{"compound": "a-InGaZnO4 at a low density of 5.53 g/cm³", "system": "O atom (bonded to 2 In and 1 Zn at 1.96 to 2.12 Å), defect-free, melt-quenched sample 8", "method": "r2SCAN", "remark": "such values missed their lab check; a learned potential made the glass", "C_Q(¹⁷O) [MHz]": -3.81, "electric field gradient asymmetry parameter": 0.43}
{"compound": "quartz (silica)", "space_group": "P3221", "system": "Sc_Si, charge 0, spin 1/2, about C1 symmetry, nucleus: Si with 4 O at 1.60 to 1.63 Å, 3.47 Å from the atom with the most spin", "method": "r2SCAN on HSE06 geometries", "remark": "HSE06, which gave the structure, may spread the hole too far", "spin density integrated over the atom's Voronoi cell [electrons]": -0.001}